Calculated properties

When HfZrC (space group C2/m) is calculated with Meep, on r2SCAN, the wire-grid extinction ratio at 365 nm is 22.0 dB and the wire-grid transmittance at 365 nm is 67 %. We ran DFT-r2SCAN on K3SbSeS3 (space group R3c, rhombohedral) and found that its electronic permittivity is 3.87. When the (116) facet of MgGe3P2 (space group I-4m2, tetragonal) is calculated with DFT-r2SCAN, the ionization potential is 5.04 eV. When LaBi2Te4I (space group P3m1) is calculated with optB86b-vdW, the energy of formation is -0.67 eV per atom. When KHfSb (potassium hafnium antimonide) (space group P4/nmm, tetragonal) is calculated with DFT-r2SCAN, the spin polarisation of the current, negative for the minority spin is 0.00 %, the lowest plasma frequency of any direction is 0.23 eV, the highest plasma frequency of any direction is 1.95 eV, the resistivity times mean free path is 56.0 10⁻¹⁶ Ω m², the resistivity times mean free path, along the best axis is 37.8 10⁻¹⁶ Ω m² and the root-mean-square Fermi velocity is 2.38 10⁵ m/s. When NaMgPO4 (space group P63, hexagonal) is calculated with DFT-PBEsol, the bulk modulus is 38 GPa. When BiTa3S6 (space group R-3c) is calculated with DFT-HSE06, the net moment is 0.00 μB per atom. We ran Meep, on r2SCAN with the gap of HSE06 on LiBa2GaP2H2 (space group P-4m2, tetragonal) and found that its wire-grid extinction ratio at 248 nm is 36.6 dB and its wire-grid transmittance at 248 nm is 43 %. When BeGeSb2 (space group I-42d, tetragonal) is calculated with DFT-HSE06, the calculated least direct gap is 0.93 eV. When Zn16Zr15TiN32 (zinc zirconium titanium nitride) (space group P1, triclinic) is calculated with DFT-r2SCAN, the density is 5.68 g/cm³, the energy above competing phases is 60 meV/atom and the cohesive energy is 5.23 eV/atom. When Li2SiN4S (space group I-4, tetragonal) is calculated with DFT-r2SCAN, the density is 2.86 g/cm³, the energy above competing phases is 280 meV/atom and the cohesive energy is 4.41 eV/atom. When MgZn3Te4 (space group I-42m) is calculated with r2SCAN+rVV10, the net moment is 0.00 μB per atom. When Sr2MgTeO6 (space group R-3, rhombohedral) is calculated with DFT-r2SCAN, the electrons' distance to the next band at their edge is 3.03 eV, the holes' least distance to the next band, among the states near their edge is 0.00 eV, the hole mass in the lightest direction is 2.02 mₑ, the hole mass in the heaviest direction is 2.06 mₑ, the distance from the holes' edge to the other spin's is 0.00 eV and the holes' distance to the next band at their edge is 1.10 eV. When γ-MoC (space group P-6m2) is calculated with r2SCAN, for the best-conducting or the mean polarisation (remark: above a zero of ε1 at 0.84 eV that is too damped to count), the energy of the lowest plasmon for the best-conducting or the mean polarisation is 14.92 eV. When CaMg5Ta2O2N6 (space group P1, triclinic) is calculated with DFT-r2SCAN, the largest coupling of a longitudinal thickness vibration is 22.8 %, the largest longitudinal piezoelectric strain coefficient is 31.0 pC/N, the largest longitudinal piezoelectric stress coefficient is 5.48 C/m², the largest transverse coefficient e31,f of a clamped film is 6.03 C/m², the largest longitudinal piezoelectric voltage coefficient is 93.2 mV m/N and the largest harvesting figure e31,f²/ε is 35.6 GPa. When ZnSnO2 (zinc tin oxide) (space group Cmc21, orthorhombic) is calculated with DFT-HSE06, the complexity factor of the electrons in HSE06 is 2.3, the electron mass in HSE06, in the lightest direction is 0.30 mₑ, the electron mass in HSE06, in the heaviest direction is 0.88 mₑ, the least vertical distance from the electrons' band to the next, near its edge, in HSE06 is 0.03 eV, the assured complexity factor of the electrons in HSE06 is 2.3 and the assured density-of-states mass of the electrons in HSE06 is 0.82 mₑ. When In6Ga4Te25 (indium gallium telluride) (space group C2/m, monoclinic) is calculated with r2SCAN+rVV10, the shear modulus is 13 GPa and the Young's modulus is 32 GPa. We ran r2SCAN+rVV10 on Mg2AgBi2 (space group C2/m) and found that its shear modulus is 12 GPa and its Young's modulus is 33 GPa. When Sr2Rh5B4 (strontium rhodium boride) (space group Fmmm, orthorhombic) (spin-orbit: if heavy) is calculated with r2SCAN with the coupling to phonons, the Sommerfeld coefficient γ in r2SCAN, with any correction for spin-orbit coupling is 18.50 mJ/(mol K²). When Hf2(CN2)F6 (space group Cmmm, orthorhombic) (start: r²SCAN) is calculated with GW (G0W0 from r2SCAN), the calculated band gap is 6.41 eV. We ran DFT-HSE06 on PbSe3 (space group P-421m) and found that its least vertical distance from the electrons' band to the next, near its edge, in HSE06, up to 5 eV is 1.63 eV. We ran DFT-r2SCAN on TiRu3O8 (titanium ruthenium oxide) (space group P21/c, monoclinic) and found that its net moment is 0.00 μB per atom. When the (211) facet of Ga2SnTe (gallium tin telluride) (space group I-42d, tetragonal) is calculated with r2SCAN+rVV10, the surface energy is 0.64 J/m². We ran DFT-r2SCAN on the Mg-Zr-Ir compound Mg2ZrIr (space group Fm-3m, cubic) and found that its energy of formation is -0.15 eV per atom.